cesium mercury scandium chloride (CsHgScCl$_{6}$) (#149)
functional: PBEsol
bulk modulus: 16 GPa

iridium palladium silicide (Ir$_{2}$PdSi$_{2}$) (#127)
functional: PET-OMat-S (machine-learned potential)
bulk modulus: 238 GPa

HOScSe (#11)
functional: r2SCAN
bulk modulus: 78 GPa

BaO$_{8}$Se$_{2}$Tl$_{2}$ (#166)
functional: SevenNet-0 (machine-learned potential)
bulk modulus: 12 GPa

Ag$_{3}$CdIn$_{4}$La$_{4}$Mg$_{4}$ (#215)
functional: r2SCAN
bulk modulus: 56 GPa

sodium ruthenium sulfide (NaRuS$_{2}$) (#164)
functional: PET-OMat-S (machine-learned potential)
bulk modulus: 62 GPa

Mg5TaO6 (C2/m)
functional: PBEsol
remark: doubtful: a missing or small moment may come from starting with too little spin, or none
bulk modulus: 151 GPa

intermetallic Nb$_{3}$TaTi$_{4}$ (#123), using the Nb$_{3}$TaMo$_{4}$ cell parameters
functional: PBEsol
bulk modulus: 164 GPa